Compound, System, Theory, Mean Si–O_carboxyl distance [Å], Mean Si–OH bond distance [Å], Mean silicon–oxygen distance for inner-sphere water ligands [Å], Number of hydrogen bonds donated to outer-sphere water molecules, nHB accepted from outer-shell waters
[Si(C3H2O4)(C3H3O4)(OH)(H2O)2] in water, "octahedral, singlet, ligand bound by 3 carboxyl O, protonated at carboxyl O; ligand, in any protonation state: malonate", B3LYP-D4/C-PCM with 12 explicit outer waters, 1.785, 1.696, 1.839, 4, 6